Calculated properties

With r2SCAN+rVV10, we obtain for a random alloy of LaCo0.75Ru0.25Si (P4/nmm) a volume of 20 Å^3/atom.
With r2SCAN+U, we obtain for the (10-1) surface of CaNiH3BP2O10 (C2/c) (ending in O (out of 3 O) over PO, H, 2 O (out of 3 O) and O) an atom-projected moment m of the Ni atoms closest to the surface of 1.69 μ_B.
Calculations on a small electron polaron in wurtzite-stannite copper cadmium tin sulfide with DFT (r2SCAN) (remark: no self-trapped carrier was found) yield a polaron binding energy of 0.00 eV.
Calculations on a missing Ti atom in tetragonal magnesium orthotitanate (P4122) with hybrid DFT (HSE06) (remark: further charges may be stable) yield a (3+/4+) defect level above the top of the valence band of 0.29 eV, a (3+/4+) defect level below the bottom of the conduction band of 4.94 eV, a (+/3+) defect level above the top of the valence band of 0.51 eV, a (+/3+) defect level below the bottom of the conduction band of 4.72 eV, a (0/+) defect level above the top of the valence band of 1.32 eV and a donor ionization energy (0/+) of 3.91 eV.
With r2SCAN with HSE06 band edges, we obtain for a missing La atom in hexagonal CuLa3S7Si (P63) (Δμ at the growth limit of lowest defect ΔH_f) (remark: further charges may be stable) a defect formation energy ΔH_D,q (q = +3, E_F = E_V) of 2.07 eV, a defect formation energy ΔH_D,q (q = +1, E_F = E_V) of 2.03 eV, a defect formation energy ΔH_D,q (q = -1, E_F = E_V) of 3.90 eV, a defect formation energy ΔH_D,q (q = -2, E_F = E_V) of 4.17 eV and a defect formation energy ΔH_D,q (q = -3, E_F = E_V) of 5.58 eV.
Calculations on In-site Ga complexed with a missing In atom in cubic indium oxide with hybrid DFT (HSE06) (remark: Ga_In–v_In(+2) can rearrange into a lower defect; the host may rearrange around Ga_In–v_In(+2)) yield a total magnetisation (charge state +2) of 3 μ_B.
With DFT (r2SCAN), we obtain for a neutral O vacancy in Ba3YB9O18 (P63/m) (site 12i at 0.12 0.62 0.58, O-rich) a formation energy of the unrelaxed defect of 6.98 eV and a change in total magnetic moment of 0.0 μ_B.
With DFT (r2SCAN), we obtain for monoclinic Al3C3Sc4Y2 (110) (C2/c) (outermost layer Y, subsurface C and Sc) a workfunction of 2.5 eV.
With DFT (r2SCAN), we obtain for orthorhombic B2LaOs2 (010) (Fddd) (outermost layer B, subsurface LaOs2) a specific surface energy of 2.1 J m-2.
Calculations on TlSnBr2F (P21/m) with r2SCAN+rVV10 yield an E_exf per unit area of 17.5 meV Å⁻², an E_exfoliation of 60 meV atom⁻¹ and an ionisation energy of the monolayer of 5.94 eV.
Calculations on hexagonal NSn3Zr5 (10-11) (P63/mcm) (outermost layer half a layer of ZrSn, subsurface Zr) with DFT (r2SCAN) yield a workfunction of 3.4 eV.
With hybrid DFT (HSE06), we obtain for antisite P on the B sublattice in tetragonal AsB2P (P-4m2) a (+/2+) defect level above the top of the valence band of 1.02 eV, a (+/2+) defect level below the bottom of the conduction band of 0.79 eV, a (0/+) defect level above the top of the valence band of 1.53 eV and a donor ionization energy (0/+) of 0.27 eV.
Calculations on the (102) surface of YScPt2Ga4 (Amm2) (ending in Y over 2 Ga) with DFT (r2SCAN) yield a workfunction of 3.5 eV.
With DFT (r2SCAN), we obtain for Hf-site Sc complexed with Hf-site Si in monoclinic ordered Hf0.5Zr0.5O2 (Pc) (long-range-ordered alloy) an acceptor ionization energy (−/0) of 0.53 eV.
With r2SCAN with HSE06 band edges, we obtain for O-site C in monoclinic yttrium oxyfluoride (P21/c) (Δμ at the growth limit of lowest defect ΔH_f) (remark: further charges may be stable) a defect formation energy ΔH_D,q (q = -2, E_F = E_V) of 12.13 eV.
With DFT (r2SCAN), we obtain for thiospinel CuS4V2 (110) (outermost layer S, subsurface V) a workfunction of 5.6 eV.
Calculations on Zn-site Pm in monoclinic ordered ZnTe0.5S0.5 (Cm) (Wyckoff position 2a (0.74, 0, 0.2)) with r2SCAN with HSE06 band edges (remark: 4f levels left out) yield a (0/+) defect level above the top of the valence band of 2.08 eV and a donor ionization energy (0/+) of 0.02 eV.
Calculations on a missing Ge atom in tetragonal Ge3O4 (P42/mbc) (Wyck. 8h, x/a = 0.15, y/b = 0.17, z/c = 0, allowed chemical potentials that minimize the defect's E_f) with r2SCAN with HSE06 band edges (remark: further charges may be stable) yield a ΔH_f (E_F = E_VBM + E_g/2) of 0.77 eV.
With r2SCAN with HSE06 band edges, we obtain for an O self-interstitial in beta-bismuth oxide (remark: further charges may be stable) a (2−/0) defect level above the top of the valence band of 1.46 eV and a (2−/0) defect level below the bottom of the conduction band of 1.22 eV.
With DFT (r2SCAN), we obtain for triclinic P2PtSi3 (014) (P1) (outermost layer PtSi2.5P1.5 (out of P2PtSi3), subsurface P2PtSi3, from the bulk band edges) an IP of 5.0 eV.
With DFT (r2SCAN), we obtain for diffusion of interstitial Sn in zinc-blende ZnSe (F-43m) (net charge 0) a three-dimensional migration energy of 0.37 eV.
With r2SCAN+rVV10, we obtain for the (001) surface of stannite Cu2ZnSiTe4 (I-42m) (ending in half a plane of Cu over 2 Te, from the bulk band edges) an IP of 4.5 eV.
With DFT (r2SCAN), we obtain for diffusion of interstitial Br in tetragonal tin monoxide (P4/nmm) (singly negative) (remark: The lowest form's or the saddle's largest moves, in the smaller cell and then in HSE06, add up to over 0.8 Å, so HSE06's value is less sure) a 2D migration barrier in the (0 0 1) plane of 0.22 eV and an upper bound for the barrier height of long-range 3-D migration of 1.39 eV.
With DFT (r2SCAN), we obtain for hexagonal NdSnZn (10-10) (P63/mmc) (outermost layer 0.5 Nd (out of 2 Nd), subsurface Zn (out of ZnSn), Sn (out of ZnSn), 1.5 Nd (out of 2 Nd) and ZnSn) a workfunction of 2.9 eV.
Calculations on orthorhombic O5SiZn2 (110) (Imm2) (outermost layer half a layer of O, subsurface ZnO) with DFT (r2SCAN) yield a specific surface energy of 1.1 J m-2.
Calculations on monoclinic BeF4Sn (P21/m) with r2SCAN+rVV10 yield a formation energy per atom of -3.0 eV per atom.
With r2SCAN+rVV10 on a learned potential's paths, we obtain for diffusion of interstitial Zn in defect chalcopyrite zinc indium telluride (ion charge: 2, path: the easiest that leads in all three directions) a 3D migration barrier of 2.07 eV.
With r2SCAN with HSE06 band edges, we obtain for a missing O atom in wolframite-type zinc tungstate (at (x, y, z) = (0.28, 0.39, 0.06), Wyckoff 4g) (remark: further charges may be stable) a zero-phonon line for hole capture in charge state +1 of 3.17 eV, a structural relaxation energy after a defect of charge +1 captures a hole of 1.21 eV, an average phonon energy for hole capture in charge state +1 of 54 meV, a lower-bound Huang-Rhys factor for capture of a hole by the defect with charge +1 of 22.5, a classical activation barrier to radiationless hole capture at a centre of charge +1 of 0.79 eV and a peak emission energy E_em for hole capture at charge +1 (if radiative) of 1.96 eV.
Calculations on Nb on Zr's site in SrZr(PO4)2 (P-1) with r2SCAN with HSE06 band edges yield a luminescence band width at 300 K for capture of a hole by the defect with charge 0 of 0.73 eV.
With hybrid DFT (HSE06), we obtain for monoclinic SSe2Zn3 (010) (Cc) (outermost layer Zn2SeS, subsurface Zn2Se2, from the bulk band edges) a CBM depth below vacuum of 3.6 eV.
Calculations on a neutral missing Mo atom in hexagonal ordered W0.25Mo0.75Se2 (P-6m2) (1b site (0, 0, 0.5), under Mo-rich conditions) with r2SCAN+rVV10 yield an energy of formation of 6.0 eV.
Calculations on tetragonal BiRuV (P4/nmm) with r2SCAN+rVV10 yield a layer strain upon isolation from the bulk of 0.0 %, an interlayer distance in the bulk crystal of 11.66 Å and a distance of closest approach between atoms of different layers of 4.14 Å.